optB88-vdW run on NaMg2AlSeS3 (Cm) finished: ΔEf = -1.56 eV atom⁻¹
LDA run on PoSbBr (P3m1) finished: ΔEf = -0.49 eV atom⁻¹
r2SCAN run on Rb2AgRhCl6 (P-3m1) finished: ΔEf = -1.41 eV atom⁻¹
rVV10 run on In3BiSSeTe4 (Cm) finished: ΔEf = -0.30 eV atom⁻¹
HSE06 run on MgCdSn8Te10 (P4/m) (remark: doubtful: it includes the strain energy of another functional's geometry) finished: ΔEf = -0.34 eV atom⁻¹
MS-PBEl run on Ti3Ir2CoInGaAl (Pm) (remark: doubtful: it includes the strain energy of another functional's geometry) finished: ΔEf = -0.68 eV atom⁻¹
PBEsol+D3(BJ) run on Ag2ClBr (Fmm2) (remark: doubtful: it includes the strain energy of another functional's geometry) finished: ΔEf = -0.26 eV atom⁻¹
PBEsol run on Ti3Al7 (C2/m) finished: ΔEf = -0.42 eV atom⁻¹
PBEsol run on SrPb5Te6 (P-31m) finished: ΔEf = -0.54 eV atom⁻¹
rMS-RPBEl run on Mg2PtSn (P6_3/mmc) (remark: doubtful: it includes the strain energy of another functional's geometry) finished: ΔEf = -0.60 eV atom⁻¹
r2SCAN run on ScTiTaO6 (P4_2nm) finished: ΔEf = -3.44 eV atom⁻¹
r²SCAN+SOC run on Hf2Cu3Ga (Fmmm) (remark: doubtful: it includes the strain energy of another functional's geometry) finished: ΔEf = -0.25 eV atom⁻¹
PBEsol run on Hf2VN3 (P-3m1) (remark: doubtful) finished: ΔEf = -1.60 eV atom⁻¹
HSE06 run on CaLa3Te4 (P6_3/mmc) finished: ΔEf = -1.77 eV atom⁻¹
SevenNet-l3i5+D3(BJ) (machine-learned potential) run on CdMg3Zn2Te6 (Cm) finished: ΔEf = -0.59 eV atom⁻¹
SevenNet-0 (machine-learned potential) run on ZrNb3Ti2Ge4 (Amm2) finished: ΔEf = -0.61 eV atom⁻¹
PET-OMat-S (machine-learned potential) run on Na2InGaSe4 (I-4) finished: ΔEf = -0.84 eV atom⁻¹
AM05 run on LiAlS2 (I-42d) finished: ΔEf = -1.20 eV atom⁻¹
r²SCAN+rVV10 run on Co8Ni2Pt (C2/m) (remark: doubtful: it includes the strain energy of another functional's geometry) finished: ΔEf = -0.03 eV atom⁻¹
rVV10 run on AlPSiS (P3m1), freestanding sheet, 1-layer slab finished: ΔEf = -0.53 eV atom⁻¹
r2SCAN run on Zr4CoPd (P4/mcc) finished: ΔEf = -0.35 eV atom⁻¹
r2SCAN run on AlBP2 (Pmn2_1) finished: ΔEf = -0.36 eV atom⁻¹
BEEF-vdW run on 1T'-TaTe2 finished: ΔEf = -0.32 eV atom⁻¹
PBEsol run on Ca2Pd2Cu (Immm) finished: ΔEf = -0.54 eV atom⁻¹